Calculated properties

We ran PBEsol on ZnHgSeTe [P3m1, trigonal] (biaxially strained by -1.5% in the (11-20) plane) and found that its unit-cell parameter a is 4.278 angstrom, its lattice constant c is 6.954 angstrom, its density is 7.014 g/cm^3, its mean nearest-neighbour distance is 2.530 angstrom, its shortest Zn nearest-neighbour distance is 2.428 angstrom and its maximum first-shell Zn–neighbour separation r_max is 2.628 angstrom. When Cu2GaAlO4 [P-6m2] is calculated with PBE, the unit-cell parameter a is 2.951 angstrom, the lattice constant c is 23.01 angstrom, the density is 5.510 g/cm^3 and the mean nearest-neighbour distance is 1.902 angstrom. We ran PBEsol on the Ca-Zr-Pd-Bi compound CaZrPd4Bi2 [R-3m, rhombohedral] (8 GPa) and found that its unit-cell parameter a is 4.682 angstrom, its lattice constant c is 23.13 angstrom, its density is 11.06 g/cm^3, its mean nearest-neighbour distance is 2.762 angstrom, its shortest Zr nearest-neighbour distance is 2.669 angstrom and its maximum first-shell Zr–neighbour separation r_max is 2.811 angstrom. We ran r2SCAN on Ta2W3N5 (tantalum tungsten nitride) [Cm, monoclinic] and found that its unit-cell parameter a is 12.58 angstrom, its lattice parameter b is 2.895 angstrom, its lattice constant c is 5.787 angstrom, its density is 15.60 g/cm^3, its mean nearest-neighbour distance is 2.193 angstrom and its ∠(a, c) of the conventional cell is 96.47 degrees. When the Mo-Rh-Ni-Al compound Mo2RhNiAl4 [R-3m, rhombohedral] (12 GPa) is calculated with PBE, the unit-cell parameter a is 4.232 angstrom, the lattice constant c is 20.51 angstrom, the density is 7.226 g/cm^3 and the mean nearest-neighbour distance is 2.540 angstrom. When SnZrNb2S8 (tin zirconium niobium sulfide) [P3m1, trigonal] (biaxially strained by +1.6% in the (0001) plane) is calculated with PBE+D3(BJ), the unit-cell parameter a is 3.550 angstrom, the lattice constant c is 22.78 angstrom, the density is 4.356 g/cm^3, the mean nearest-neighbour distance is 2.529 angstrom, the shortest Zr nearest-neighbour distance is 2.540 angstrom and the maximum first-shell Zr–neighbour separation r_max is 2.541 angstrom. We ran rev-vdW-DF2 on PbSnZnTe3 (lead tin zinc telluride) [P3m1, trigonal] and found that its unit-cell parameter a is 4.373 angstrom, its lattice constant c is 10.96 angstrom, its density is 7.084 g/cm^3 and its mean nearest-neighbour distance is 3.008 angstrom. When ordered Sn0.25Si0.25Ge0.5 [R3m, rhombohedral] (uniaxial strain ε = +0.8% along [0001]) is calculated with PBE, the unit-cell parameter a is 4.167 angstrom, the lattice constant c is 20.70 angstrom, the density is 4.675 g/cm^3, the mean nearest-neighbour distance is 2.496 angstrom, the shortest Ge nearest-neighbour distance is 2.424 angstrom and the maximum first-shell Ge–neighbour separation r_max is 2.702 angstrom. We ran r2SCAN on Mg5HgO6 (magnesium mercury oxide) [Cmmm, orthorhombic] (5 GPa) and found that its unit-cell parameter a is 4.354 angstrom, its lattice parameter b is 12.95 angstrom, its lattice constant c is 4.321 angstrom, its density is 5.701 g/cm^3, its mean nearest-neighbour distance is 2.083 angstrom and its ⟨dNN⟩ (Hg site, 6-fold coordination) is 2.230 angstrom. When KBiZr2O6 (potassium bismuth zirconium oxide) [Fm-3m, cubic] is calculated with r2SCAN, the unit-cell parameter a is 8.270 angstrom, the density is 6.182 g/cm^3 and the mean nearest-neighbour distance is 2.239 angstrom. We ran PBE+D3(BJ) on MoW3S4Se4 [Cm, monoclinic] and found that its unit-cell parameter a is 25.55 angstrom, its lattice parameter b is 3.216 angstrom, its lattice constant c is 5.567 angstrom, its density is 8.118 g/cm^3, its mean nearest-neighbour distance is 2.446 angstrom and its ∠(a, c) of the conventional cell is 102.5 degrees. We ran PBEsol on TiTaN2 [P4/mmm] (+1% biaxial strain in the (001) plane) and found that its unit-cell parameter a is 3.078 angstrom, its lattice constant c is 4.271 angstrom, its density is 10.54 g/cm^3, its mean nearest-neighbour distance is 2.135 angstrom, its shortest Ta nearest-neighbour distance is 2.135 angstrom and its maximum first-shell Ta–neighbour separation r_max is 2.176 angstrom.